Computed values

Q: What does r²SCAN give for a Zn atom (bonded to 4 O at 1.91 to 2.02 Å) in InGaZnO₄ in the amorphous phase (no defects, quench #3) (remark: such values missed their lab check; a learned potential made the glass)?
A: The C_Q(⁶⁷Zn) is 13.2 MHz and the quadrupolar asymmetry is 0.57.